First-principles data

MoN (Pnma, orthorhombic), Cu incorporated on the Mo sublattice (Cu_Mo) | PBEsol on r²SCAN geometries (remark: not checked against measurements; the perfect host can distort, which makes this less sure) | Cu impurity formation energy, referenced to bulk Cu and bulk Mo: 2.08 eV